Simulation summary

r²SCAN predicts that Re on the Hf site in hafnon (HfSiO4) has a distance between Re and its nearest neighbor O in the -3 charge state of 2.17 angstrom and a displacement of Re from the lattice site in charge state -3 of 0.64 angstrom.